[WC] WC-type NbN (P6̄m2), strained +2.4% in shear between [11̄00] and [112̄0]: density of states within about 0.2 eV of the Fermi level = 0.119 states/eV per atom, energy relative to the unstrained cell = 3.612 meV/atom, shear stress = 4.518 GPa
[LDA] InB₂N₂P (Imm2): density of states within about 0.2 eV of the Fermi level = 0.084 states/eV per atom
[LAK] RhCo (R-3m), +3.6% biaxial strain in the (11-20) plane: density of states within about 0.2 eV of the Fermi level = 0.828 states/eV per atom, mean Fermi velocity = 4.668 10⁵ m/s, spin polarisation near the Fermi level = -56.66 %, largest spin moment on one atom = 2.214 μB
[r²SCAN] Zr₄CrC₂N₃ (I4/mmm), in the unit cell of Zr₄TiC₂N₃ (remark: doubtful: two programs disagree under PBEsol): density of states within about 0.2 eV of the Fermi level = 0.244 states/eV per atom, largest spin moment on one atom = 3.058 μB